RuH$_{2}$(PF$_{3}$)$_{3}$ + Si$_{2}$H$_{6}$ → RuH$_{2}$(SiH$_{3}$)$_{2}$(PF$_{3}$)$_{3}$ (gas phase, oxidative addition) by transition-state theory with Eckart tunneling on PBE0-D3(BJ)//ωB97X-D3(BJ) (remark: the same calculation in ωB97M-V missed its lab check on rates; overstated, as the saddle lies below the reactants; may be far slower at low pressure) → log10 of the rate constant in cm³ molecule⁻¹ s⁻¹ (100 °C, high-pressure limit) -12.4, log10 of the rate constant in cm³ molecule⁻¹ s⁻¹ (200 °C, high-pressure limit) -13.0, log10 of the rate constant in cm³ molecule⁻¹ s⁻¹ (300 °C, high-pressure limit) -13.4, log10 of the rate constant in cm³ molecule⁻¹ s⁻¹ (400 °C, high-pressure limit) -13.7
metal-ferroelectric-metal stack of (111)-oriented Pca2_1 Hf$_{0.5}$Zr$_{0.5}$O$_{2}$ and Ir(111) electrodes at zero bias, 10 cation planes thick, ordered alloy, fcc Ir strained to fit the film, abrupt single-domain model, polarization counted from cubic fluorite by r²SCAN+rVV10 (remark: not checked against measurements) → lower principal strain of the electrode to fit the film (positive if tensile) -0.8 %, higher principal strain of the electrode to fit the film (positive if tensile) 1.8 %
interstitial Ge atom in Si-rich hydrogenated amorphous silicon nitride (a-SiN:H) containing 13 at.% H, charge 0, mean over cells by PBEsol on r²SCAN geometries (remark: not checked against measurements; the glass is a bond-switching model) → barrier to migrate 10 Å from its lowest site 3.04 eV
AlN:Si,C (rock salt, Si cation fraction 8.33%, C anion fraction 8.33%), stress-free, one quasi-random Al44Si4C4N44 cell by r²SCAN+rVV10 (remark: the same calculation in HSE06 missed its lab check) → theoretical band gap (counting any defect levels) 3.87 eV
pristine (001) facet of C54-type TiSi$_{2}$, surface Ti atom (bonded to 8 Si, and to N of the adsorbate; 0.1 Å above the adsorbate-free surface's top heavy atom; one of 2 alike) beside intact adsorbed Sn(NMe2)4, coverage 0.64 per nm² by PBEsol ΔSCF on r²SCAN+rVV10 geometries (remark: its lab check passed, but had no case like this; the thin slab distorts; the surface is metastable, as it has a lower form; partly dissociated, with a bond stretched by over 18%; at best metastable, as a reacted form is lower) → core-level Ti 2p3/2 binding-energy shift (relative to the substrate's own line) 0.84 eV
a-GaZnO (Ga:Zn = 2:1), O atom (bonded to 3 Ga; 3.26 Å from the defect) at an O vacancy (charge +2; the missing O was bonded to 2 Ga and 1 Zn; nearest metals Ga at 1.9 Å, Ga at 2.1 Å, Zn at 2.5 Å, Ga at 3.4 Å and Ga at 3.5 Å) by LAK on r²SCAN geometries (remark: such values missed their lab check; a learned potential made the glass) → quadrupole coupling C_Q of ¹⁷O 4.74 MHz
amorphous mixed oxide of indium, gallium and zinc in the atomic proportions 2:3:1, O atom (bonded to 1 In and 2 Ga; 3.31 Å from the defect) (the lower in coupling of 2 such) at interstitial H (charge -1; as a hydroxyl; nearest metals Ga at 2.4 Å, Ga at 2.5 Å, In at 2.6 Å, Ga at 2.8 Å and In at 3.2 Å) by LAK on r²SCAN geometries (remark: such values missed their lab check; a learned potential made the glass; the structure isn't a minimum in HSE06; metals trap two of the electrons, and in HSE06 such forms are almost never as stable as charge +1) → quadrupole coupling C_Q of ¹⁷O 4.72 MHz
acid dissociation [TiO(H$_{3}$SiO$_{4}$)$_{2}$(H$_{2}$O)$_{3}$] ⇌ [Ti(H$_{3}$SiO$_{4}$)$_{2}$(OH)$_{3}$(H$_{2}$O)]⁻ + H⁺ in water, ligand, in any protonation state: silicate by ωB97M-V/C-PCM//B3LYP-D4 with no outer waters and a literature proton hydration energy (remark: the same calculation in ωB97M-V/SMD missed its lab check) → pKa at 25 °C 2.3
the reaction Ni(CH2CHCH2)2* → Ni(CH2CHCH2)(CH2CHCH)* + H* on Ni-terminated δ-Ni2Si(100) (axes b < a < c) precovered with 4.8 I per nm², 1.05 nm² cell by harmonic transition-state theory on r²SCAN+rVV10//rev-vdW-DF2 (remark: the same calculation in rev-vdW-DF2 missed its lab check on clean surfaces' barriers; close to its periodic image, so may depend on the cell's size; may be too fast, as any rise to the separated fragments isn't counted) → log10 of the forward rate constant in s⁻¹ (200 °C) 6.0, log10 of the forward rate constant in s⁻¹ (300 °C) 7.1, log10 of the forward rate constant in s⁻¹ (400 °C) 7.8
ligand substitution [Ga(H$_{2}$O)$_{6}$]³⁺ + C$_{9}$H$_{6}$NO⁻ → [Ga(C$_{9}$H$_{6}$NO)(H$_{2}$O)$_{4}$]²⁺ + 2 H$_{2}$O in water, ligand, in any protonation state: 8-hydroxyquinolinate by ωB97M-V/SMD//B3LYP-D4 with 12 explicit outer waters (remark: this method missed its lab check; the method's mean absolute error on like measurements is 2.5 log units) → log10 of the binding constant at 25 °C 14.4, standard Gibbs energy of reaction at 25 °C -82.1 kJ/mol
the reaction CH3CH2CH2* → CH3CHCH2* + H* on Ir(100) by r²SCAN+rVV10//rev-vdW-DF2 (remark: the same calculation in rev-vdW-DF2 missed its lab check) → activation barrier from the adsorbed reactant 0.17 eV
monoclinic hafnia in P2$_{1}$/c, point defect $\mathrm{Lu_{Hf}}$, charge 0, spin 1/2, about C1 symmetry, nucleus: O with 2 Hf at 2.00 to 2.09 Å and 1 Lu at 2.14 Å, 2.86 Å from the atom with the most spin by HSE06 (remark: a lower, rearranged state exists) → principal ¹⁷O hyperfine value (smallest in size) -0.07 MHz, principal ¹⁷O hyperfine value (middle in size) -0.18 MHz, principal ¹⁷O hyperfine value (largest in size) -12.8 MHz, core-polarization part of the isotropic ¹⁷O hyperfine coupling 3.37 MHz
amorphous form of Ga$_{2}$O$_{3}$, O atom (bonded to 2 Ga at 1.76 to 1.83 Å), defect-free, quenched sample 5 by r²SCAN with semicore states (remark: such values missed their lab check; a learned potential made the glass) → quadrupole coupling C_Q of ¹⁷O 5.78 MHz
a shorted capacitor of polar (Pca21) Hf0.5Zr0.5O2 (111) between Pt(111) electrodes, 6 cation planes thick, ordered alloy, fcc Pt strained to fit the film, abrupt single-domain model, polarization counted from cubic fluorite, with 1 O removed for each outermost cation at its top interface, polarized away from the top interface by r²SCAN+rVV10 (remark: not checked against measurements) → out-of-plane polarization in the film's middle as a share of the bulk's 124 %
amorphous Ta2O5, reaction Ta-O + HBr → Ta-Br + H-O of one molecule with one Ta-O bond, at one 1.93 Å bond picked as typical, with the attacked Ta bonded to 5 O, and the leaving O to 2 Ta at an angle of 135° to the bond by r²SCAN+rVV10 (remark: not checked against measurements; a learned potential made the glass; other bonds change too; the search is unsure in glasses with a metal; includes a lasting rearrangement of the glass) → energy of the molecule beside the bond before it reacts (relative to the free gas and the empty glass) 2.67 eV
amorphous Ta$_{3}$N$_{5}$ network, reaction Ta-N + CH3OH → Ta-OCH3 + H-N of one molecule with one Ta-N bond, at one 2.11 Å bond picked for a low transition state, with the attacked Ta bonded to 6 N, and the leaving N to 4 Ta at angles of 95°, 119° and 148° to the bond by transition-state theory on r²SCAN+rVV10 (remark: not checked against measurements; a learned potential made the glass; other bonds change too; may be several orders of magnitude too high; the search is unsure in glasses with a metal; the attacked bond doesn't fully break; no tunnelling or back reaction) → log10 of the rate constant in s⁻¹ (once the molecule is beside the bond, 25 °C) 4.4, log10 of the rate per bond in s⁻¹ (in equilibrium with the gas at 1 bar, 25 °C) -16.3
a-InGaO (In:Ga = 2:1), O atom (bonded to 3 In; 3.55 Å from the defect) at an O vacancy with one H 2.6 Å away (charge -1; as H on metal; the missing O was bonded to 3 In and 1 Ga; the metals nearest to the vacant site are In at 1.7 Å, Ga at 2.2 Å, In at 2.2 Å, Ga at 2.5 Å and Ga at 3.5 Å) by r2SCAN (remark: such values missed their lab check; a learned potential made the glass; metals trap two of the electrons, and in HSE06 such forms are almost never as stable as charge +1; the sign means little, as η is near 1) → quadrupole coupling C_Q of ¹⁷O 3.29 MHz, field-gradient asymmetry η 0.90
aqueous-phase reaction in which H$_{2}$SO$_{5}$ oxidizes the Si-H bond of a Si(GeH$_{3}$)$_{3}$-H cluster used to model SiGe, 3 further explicit waters, etchant at 1 mol/L, its parts already together, one-step oxidation by ωB97M-V/C-PCM//B3LYP-D4 (remark: this method missed its lab check) → Gibbs energy of the reactant complex relative to the separated reactants (25 °C) 40.0 kJ/mol, Gibbs energy of the product complex relative to the separated reactants (25 °C) -386.2 kJ/mol
gas-phase proton-transfer reaction CoCl$_{2}$ + CH$_{3}$OH → Co(CH$_{3}$O)Cl + HCl by ωB97M-V//ωB97X-D3(BJ) (remark: this method missed its lab check on transition metals' reaction enthalpies) → reaction enthalpy at 298 K 60.5 kJ/mol, Gibbs energy of reaction at 100 °C and 1 bar 55.6 kJ/mol, Gibbs energy of reaction at 200 °C and 1 bar 54.4 kJ/mol, Gibbs energy of reaction at 300 °C and 1 bar 53.2 kJ/mol, Gibbs energy of reaction at 400 °C and 1 bar 52.0 kJ/mol
monoclinic HfO2(010) between TiN(001) electrodes with 7.5 more O per nm², added O atom (bonded to 4 Ti at 1.98 to 2.27 Å; 0.3 Å into the electrode from the electrode's outer plane) at interstitial O (0.3 Å into the electrode from the electrode's outer plane) in a stack by PBEsol ΔSCF on r²SCAN geometries (remark: atoms' shifts narrowly missed their lab check; one small model of the interface; includes a wider rearrangement of the stack; atoms move off their sites) → core-level O 1s binding energy (from the Fermi level, calibrated to one measured line) 530.45 eV
3C-SiC in F-43m, Rh on Si's site, 3C polytype, charge -1, spin 1, about Cs symmetry, nucleus: Rh with 4 C at 2.02 Å, part of the defect and with the most spin by HSE06 (remark: the ground state is unsure) → net spin on the atom (in its Voronoi cell) 0.644 electrons, net s spin on the atom (in its PAW sphere) 0.001 electrons, net p spin on the atom (in its PAW sphere) 0.079 electrons, net d spin on the atom (in its PAW sphere) 0.452 electrons
gaseous OsO3F2, name: difluorotrioxoosmium by CCSD(T)//ωB97X-D3(BJ) (remark: not checked against measurements) → vertical ionization energy 13.80 eV
adsorbed H atom on CO-precovered Ru(10$\bar{1}$5), CO precoverage 8.9 × 10¹⁴ cm⁻², 1.35 nm² cell by RPBE//rev-vdW-DF2 (remark: the same calculation in rev-vdW-DF2 missed its lab check on clean surfaces; the search may have missed a lower arrangement of the layer) → formation energy (against H2(g)) -0.22 eV, change in adsorption energy from the clean surface (positive if weaker) 0.31 eV
cubic gallium antimonide in F$\bar{4}$3m, in shear on (110) along [1-10], other stresses relaxed by r2SCAN → distance between the Ga-Sb neighbours that the load stretches most (at 38.5% shear strain) 2.709 Å
Pt(MeCp)Me3 on bare Ti(0001), coverage 0.84 per nm², reacted: split into PtC8H11 (on Ti), 2 × H (on Ti) and CH3 (on Ti), 5 Pt-C and 2 C-H bonds opened by rev-vdW-DF2 (remark: the same calculation in r2SCAN+rVV10 missed its lab check; the program warned about an electronic state; other products may be lower) → reactive adsorption energy from the gas (negative if exothermic) -8.96 eV
a-InZnO (In:Zn = 1:5), O atom (bonded to 2 In and 2 Zn; 2.84 Å from the defect) at interstitial H (charge -1; as H on metal; nearest metals Zn at 1.7 Å, Zn at 1.7 Å, Zn at 2.6 Å, In at 2.6 Å and In at 3.3 Å) by LAK on r²SCAN geometries (remark: such values missed their lab check; a learned potential made the glass; usually not the lowest form at this charge) → quadrupole coupling C_Q of ¹⁷O -2.21 MHz
bare Cu(111) slab, C atom (in C2H6N; bonded to 3 H and N; one of 2 alike) of the adsorbed product of the step Ti(NMe2)4 → Ti(NMe2)3* + NMe2*, coverage 1.14 per nm² by r²SCAN ΔSCF on r²SCAN+rVV10 geometries (remark: not checked against measurements; the product may have lower forms) → core-level C 1s binding-energy shift (relative to C bonded to 3 H and N in gaseous Ti(NMe2)4, a mean over 8 such atoms, after adding the adsorbate-free surface's work function) -0.83 eV, initial-state part of the C 1s shift (relative to C bonded to 3 H and N in gaseous Ti(NMe2)4, a mean over 8 such atoms, after adding the adsorbate-free surface's work function) 1.40 eV, final-state (screening) part of the C 1s shift (relative to C bonded to 3 H and N in gaseous Ti(NMe2)4, a mean over 8 such atoms, after adding the adsorbate-free surface's work function) -2.23 eV
hydrogen-terminated Ge(001)-2×1 surface, reaction Ga(CH3)3(g) + H* → Ga(CH3)2* + CH4(g) (exchange with a surface group; the two bonds swap partners) at a surface Ge atom, 2.56 nm² cell by ωB97M-V//r²SCAN+rVV10 with a CCSD(T) cluster correction (remark: not checked against measurements) → activation barrier (from the adsorbed state) 1.11 eV, transition-state energy (relative to the separated reactants) 0.60 eV, reverse barrier (from the adsorbed products) 1.96 eV, overall barrier (largest rise from any state to a later one, desorption included) 1.11 eV
hexagonal tungsten carbide in P$\bar{6}$m2, WC-type structure, under a constant hydrostatic pressure of 8 GPa, in tension along [2-1-10], other stresses relaxed, stress and strain counted from the hydrostatic state by r2SCAN → volume change (at 30% tensile strain) 8.3 %
Si$_{2}$Cl$_{6}$* → SiCl$_{2}$SiCl$_{3}$* + Cl* step on Mo$_{3}$Si(110) with Si termination and 7.4 Cl per nm² preadsorbed, 1.35 nm² cell by optB88-vdW//rev-vdW-DF2 (remark: the same calculation in rev-vdW-DF2 missed its lab check on clean surfaces' barriers; the barrier may be too high, as the path starts above the reactants' lowest state; the layer rearranges into a higher form than its reference, and a lower one may exist; it binds differently on the clean surface; the clean surface's value is doubtful) → energy of the transition state less that on the clean surface, both relative to the gas 2.27 eV
amorphous MgAl$_{2}$O$_{4}$ network, one Ne atom, at one cell's bottleneck, in a ring of 4 Al, 1 Mg and 5 O atoms, centred 1.38 Å from the nearest atom of the undisturbed glass, closest contact Ne to O 2.18 Å by r²SCAN on r²SCAN+rVV10 geometries (remark: not checked against measurements; a learned potential made the glass; bonds of the glass change) → barrier to permeation (highest point of the easiest path through the glass, relative to the free gas) 2.75 eV, barrier to diffusion (highest point of the easiest path through the glass, relative to the lowest site) 2.13 eV
a free-standing (101) film of 6 cation layers cut from tetragonal (P42/nmc) HfO2, indexed on a 3.6 × 3.6 × 5.2 Å cell, bare, doped with 1 Ba for Hf and 1 O vacancy per 45 Å² cell, dopants in the middle layers by one-shot HSE06 on r²SCAN+rVV10 orbitals and geometries (remark: not checked against measurements; includes the doped film's leaving its phase) → solution energy (taking up rock-salt BaO and giving off monoclinic HfO2) -0.408 eV per Ba